We ran DFT-r2SCAN on a (100) film of NbIr2Cu (about 8 Å thick ({110} on the underlying tetragonal axes), with Ag for the outermost Cu) and found that its computed VBM–CBM gap is 0.0 eV.